Calculated properties

compound  space group  case  method  net spin moment [μB/atom]
rhombohedral ordered Ta₀.₂₅Nb₀.₇₅Co₂  R3m, No. 160  ε_biax = -1% in the (0001) plane  PBE  0.1